Computed values

We ran r2SCAN meta-GGA on HfIrZn [Cmcm] and found that its energy of formation is -0.8 eV per atom.
We ran r2SCAN meta-GGA on Mg3Co2F12 [P-421m] and found that its net moment is 0.0 μB per atom.
We ran r2SCAN meta-GGA on an interstitial O atom in Hf5Sn3 [P63/mcm] and found that its binding energy of one added O atom is 5.12 eV, its volume that one added O atom takes up is -5.0 Å³ and its change of the cell's net moment with one O atom added is 0.00 μB.
When BaBeNH3 [Pnma] is calculated with r2SCAN meta-GGA, the volume is 12 Å³ per atom.